{"compound": "Y₈AuGe₅ (yttrium gold germanide)", "space_group": "I4̄", "method": "r²SCAN", "states at Fermi level with spin-orbit coupling [per eV per atom]": 0.45}
{"compound": "Y-Ag-Au-Zn compound YAgAu₂Zn₂", "space_group": "P3̄m1", "method": "r²SCAN", "states at Fermi level with spin-orbit coupling [per eV per atom]": 0.37}
{"compound": "V-W-Al compound V₄W₂Al₃", "space_group": "P1̄", "method": "r²SCAN", "states at Fermi level with spin-orbit coupling [per eV per atom]": 0.54, "cohesive energy with spin-orbit coupling [eV/atom]": 5.10}
{"compound": "Fe-Hf-Al compound Fe₂HfAl", "space_group": "P4/mmm", "method": "r²SCAN", "states at Fermi level with spin-orbit coupling [per eV per atom]": 0.75, "cohesive energy with spin-orbit coupling [eV/atom]": 4.89}
{"compound": "Au₄Si (gold silicide)", "space_group": "Im3̄m", "method": "r²SCAN", "states at Fermi level with spin-orbit coupling [per eV per atom]": 0.12}
{"compound": "Y₅Sb₂P", "space_group": "Pnma", "method": "r2SCAN+rVV10", "states at Fermi level with spin-orbit coupling [per eV per atom]": 0.52}
{"compound": "Sc₂Ta₄Sn₃C₃ (scandium tantalum tin carbide)", "space_group": "C2/c", "method": "r²SCAN", "states at Fermi level with spin-orbit coupling [per eV per atom]": 0.40}
{"compound": "Ti₃SnN₂ (titanium tin nitride)", "space_group": "P6₃/mmc", "method": "r²SCAN", "states at Fermi level with spin-orbit coupling [per eV per atom]": 0.60}